Calculated properties

* rutile HfO2 (P42/mnm): HSEsol computed band gap 5.54 eV; vs lab value: HfO2 (monoclinic, P21/c): band gap = 5.8 eV
* HfCoNiSi2 (I-4m2), -2.4% biaxial strain in the (001) plane, other dimensions held: PBEsol computed band gap 0.00 eV